Computed values

hydroxylated m-ZrO$_2$(-111) slab with 4.5 bridge-bonded OH per nm² of surface, surface Zr atom (bonded to 6 O, and to O of the adsorbate; 1.6 Å below the adsorbate-free surface's top heavy atom) beside intact adsorbed CF3COOH, coverage 0.75 per nm² by r²SCAN ΔSCF on r²SCAN+rVV10 geometries (remark: its lab check passed, but had no case like this; at best metastable, as a reacted form is lower; a bond of the surface opens; less sure for a transition metal in a compound) -> core-level Zr 3d5/2 binding-energy shift (relative to the substrate's own line) 0.21 eV, initial-state part of the Zr 3d5/2 shift (relative to the substrate's own line) 0.13 eV, final-state (screening) part of the Zr 3d5/2 shift (relative to the substrate's own line) 0.08 eV